{"compound": "NiKO6I", "space_group": "P312, no. 149", "system": "+2.4% uniaxial strain along [0001]", "method": "r2SCAN meta-GGA", "computed energy gap [eV]": 1.71}
{"compound": "Ge5S2Se8", "space_group": "C2/m, no. 12", "method": "HSE06 hybrid DFT", "computed energy gap [eV]": 0.46}
{"compound": "CuO", "space_group": "C2/m, no. 12", "method": "PBEsol+DMFT", "computed energy gap [eV]": 2.30}
{"compound": "4H-ZnS", "system": "+1% biaxial strain in the (11-20) plane, other dimensions held", "expt.": "unstrained ZnS (4H, P63mc): band gap = 3.85 eV", "method": "DD-PBE0", "computed energy gap [eV]": 3.18}
{"compound": "NbS", "space_group": "P-6m2, no. 187", "system": "+1.5% biaxial strain in the (0001) plane", "method": "SG4", "computed energy gap [eV]": 0.00}
{"compound": "AlCd2LiTe4", "space_group": "I-42m, no. 121", "method": "PBE0", "computed energy gap [eV]": 3.00}
{"compound": "BaSeP2O8", "space_group": "C2/m", "method": "HSE06 hybrid DFT", "computed energy gap [eV]": 4.40}
{"compound": "Cr2Zr3C2N3", "space_group": "R3m, no. 160", "method": "DFT (PBEsol)", "computed energy gap [eV]": 0.00}